Calculated properties

[HSE06 on r²SCAN geometries] a-In-Ga-O (cation ratio In:Ga = 3:1), O atom (bonded to 4 In; 3.26 Å from the defect) at an O vacancy holding two H (charge +2; as one H on metal and a hydroxyl; the missing O was bonded to 4 In; nearest metals In at 2.2 Å, In at 2.2 Å, In at 2.2 Å, In at 2.7 Å and In at 3.8 Å) (remark: such values missed their lab check; a learned potential made the glass; the sign means little, as η is near 1): electric quadrupole coupling constant C_Q of the O-17 nucleus = 3.30 MHz
[r²SCAN] amorphous Ga₂O₃, O atom (bonded to 3 Ga; 2.84 Å from the defect) at an O vacancy holding one H (charge +1; as H on metal; the missing O was bonded to 3 Ga; nearest metals Ga at 1.9 Å, Ga at 2.1 Å, Ga at 2.1 Å, Ga at 3.0 Å and Ga at 3.2 Å) (remark: such values missed their lab check; a learned potential made the glass): electric quadrupole coupling constant C_Q of the O-17 nucleus = 5.55 MHz, quadrupolar asymmetry parameter η_Q = 0.24
[LAK on r²SCAN geometries] a-Ga-Zn-O (cation ratio Ga:Zn = 2:1), O atom (bonded to 3 Ga at 1.84 to 1.86 Å), defect-free quenched configuration #3 (remark: such values missed their lab check; a learned potential made the glass): electric quadrupole coupling constant C_Q of the O-17 nucleus = 5.33 MHz
[r²SCAN] a-In-Ga-O (cation ratio In:Ga = 1:5), O atom (bonded to 3 Ga; 1.75 Å from the defect) at interstitial H (charge -1; as a hydroxyl; nearest metals Ga at 2.2 Å, Ga at 2.3 Å, Ga at 2.3 Å, Ga at 2.6 Å and Ga at 2.7 Å) (remark: such values missed their lab check; a learned potential made the glass; metals trap two of the electrons, and in HSE06 such forms are almost never as stable as charge +1; includes a lasting rearrangement of the glass): electric quadrupole coupling constant C_Q of the O-17 nucleus = 4.41 MHz, quadrupolar asymmetry parameter η_Q = 0.62
[r²SCAN] non-crystalline In–Ga–Zn oxide with [In]:[Ga]:[Zn] = 2:1:3, O atom (bonded to 1 In, 1 Ga and 1 Zn; to 2 In, 1 Ga and 1 Zn without the defect; 3.67 Å from the defect) at an O vacancy (charge +2; the missing O was bonded to 3 In and 1 Zn; nearest metals Zn at 2.1 Å, In at 2.2 Å, In at 2.4 Å, In at 2.6 Å and In at 3.5 Å) (remark: such values missed their lab check; a learned potential made the glass; includes a lasting rearrangement of the glass): electric quadrupole coupling constant C_Q of the O-17 nucleus = 5.02 MHz, quadrupolar asymmetry parameter η_Q = 0.68
[LAK on r²SCAN geometries] non-crystalline In–Ga–Zn oxide with [In]:[Ga]:[Zn] = 1:3:2, O atom (bonded to 2 Ga and 1 Zn; 3.02 Å from the defect) at an O vacancy (charge 0; the missing O was bonded to 1 Ga and 3 Zn; nearest metals Zn at 1.2 Å, Ga at 1.4 Å, Zn at 3.0 Å, Zn at 3.2 Å and Ga at 3.2 Å) (remark: such values missed their lab check; a learned potential made the glass; includes a lasting rearrangement of the glass): electric quadrupole coupling constant C_Q of the O-17 nucleus = 3.82 MHz
[LAK on r²SCAN geometries] a-In-Zn-O (cation ratio In:Zn = 2:1), O atom (bonded to 4 Zn at 1.89 to 2.03 Å), defect-free quenched configuration #6 (remark: such values missed their lab check; a learned potential made the glass): electric quadrupole coupling constant C_Q of the O-17 nucleus = 3.11 MHz
[LAK on r²SCAN geometries] non-crystalline In–Ga–Zn oxide with [In]:[Ga]:[Zn] = 3:2:1, O atom (bonded to 2 In and 1 Ga at 1.86 to 2.16 Å), defect-free quenched configuration #3 (remark: such values missed their lab check; a learned potential made the glass): electric quadrupole coupling constant C_Q of the O-17 nucleus = 4.52 MHz